First-principles data

rev-vdW-DF2 predicts that PbZnBiCl in P-6m2 (+1% biaxial strain in the (0001) plane) (remark: doubtful) has a strain energy of 0.882 meV/atom.